crystal  symmetry  method  result
Fe4Ni7Pt  P-1  r2SCAN  (ρλ)_max (worst transport axis) 13.2 ×10⁻¹⁶ Ω m²; current spin polarisation P 82 %
Ge4Pd4Y3  Immm  r2SCAN  (ρλ)_max (worst transport axis) 25.1 ×10⁻¹⁶ Ω m²
Ag2PtSc8  C2/m  r2SCAN  (ρλ)_max (worst transport axis) 99.8 ×10⁻¹⁶ Ω m²
Mg5PdY  Cmcm  r2SCAN  (ρλ)_max (worst transport axis) 30.1 ×10⁻¹⁶ Ω m²
AsPd8Si2  C2/m  r2SCAN  (ρλ)_max (worst transport axis) 19.5 ×10⁻¹⁶ Ω m²
PtY2  Pnma  r2SCAN  (ρλ)_max (worst transport axis) 37.1 ×10⁻¹⁶ Ω m²
Ir3Ni2Rh  C2/c  r2SCAN  (ρλ)_max (worst transport axis) 13.6 ×10⁻¹⁶ Ω m²; current spin polarisation P -15 %
CoNbPt6  C2/m  r2SCAN  (ρλ)_max (worst transport axis) 17.3 ×10⁻¹⁶ Ω m²; current spin polarisation P 8 %
Sr2AgAu4Zn3  P-4m2  r2SCAN  (ρλ)_max (worst transport axis) 19.5 ×10⁻¹⁶ Ω m²
Sc5Rh2In4  Pbam  r2SCAN  (ρλ)_max (worst transport axis) 35.0 ×10⁻¹⁶ Ω m²
Mn4Ni15Si  P4/mmm  r2SCAN  (ρλ)_max (worst transport axis) 19.8 ×10⁻¹⁶ Ω m²; current spin polarisation P 52 %
SrGaTeO5  C2/c  r2SCAN  (ρλ)_max (worst transport axis) 313 ×10⁻¹⁶ Ω m²
Sc2Mn12GaGe11  P-6m2  r2SCAN  (ρλ)_max (worst transport axis) 63.6 ×10⁻¹⁶ Ω m²; current spin polarisation P -12 %
As2BiPd  C2/m  r2SCAN  (ρλ)_max (worst transport axis) 20.0 ×10⁻¹⁶ Ω m²
CuGeMn2S4  I-42m  r2SCAN  (ρλ)_max (worst transport axis) 562 ×10⁻¹⁶ Ω m²; current spin polarisation P 44 %
AgIn  C2/m  r2SCAN  (ρλ)_max (worst transport axis) 12.6 ×10⁻¹⁶ Ω m²
AlGa4Zn  C2/c  r2SCAN  (ρλ)_max (worst transport axis) 11.8 ×10⁻¹⁶ Ω m²
Ba2GaNPt  P21/m  r²SCAN+rVV10  (ρλ)_max (worst transport axis) 204 ×10⁻¹⁶ Ω m²
La2Sn  Pnma  r2SCAN  (ρλ)_max (worst transport axis) 43.0 ×10⁻¹⁶ Ω m²
MgTiCu4Al2  P4/mmm  r2SCAN  (ρλ)_max (worst transport axis) 19.5 ×10⁻¹⁶ Ω m²
InSe4Ta2  Imm2  r²SCAN+rVV10  (ρλ)_max (worst transport axis) 699 ×10⁻¹⁶ Ω m²
MgTi5  Cm  r2SCAN  (ρλ)_max (worst transport axis) 71.4 ×10⁻¹⁶ Ω m²
AlAuBaIn2  I4mm  r2SCAN  (ρλ)_max (worst transport axis) 20.2 ×10⁻¹⁶ Ω m²
La3MgPd8  R3m  r2SCAN  (ρλ)_max (worst transport axis) 39.3 ×10⁻¹⁶ Ω m²
CuFe2Pt  Cmmm  r2SCAN  (ρλ)_max (worst transport axis) 10.5 ×10⁻¹⁶ Ω m²; current spin polarisation P 52 %
Zr3Fe4As4  Pm  r2SCAN  (ρλ)_max (worst transport axis) 128 ×10⁻¹⁶ Ω m²
B2CoFe  Pmn21  r2SCAN  (ρλ)_max (worst transport axis) 17.5 ×10⁻¹⁶ Ω m²; current spin polarisation P -9 %
Ag2CaGa6  Immm  r2SCAN  (ρλ)_max (worst transport axis) 18.4 ×10⁻¹⁶ Ω m²
Mg4Pt2In3  C2/m  r2SCAN  (ρλ)_max (worst transport axis) 26.2 ×10⁻¹⁶ Ω m²
Ge2Pd3Sr  Imma  r2SCAN  (ρλ)_max (worst transport axis) 25.5 ×10⁻¹⁶ Ω m²
InIrSr4  C2/c  r2SCAN  (ρλ)_max (worst transport axis) 66.6 ×10⁻¹⁶ Ω m²
Al3IrTi2  P63/mmc  r2SCAN  (ρλ)_max (worst transport axis) 28.1 ×10⁻¹⁶ Ω m²; current spin polarisation P 18 %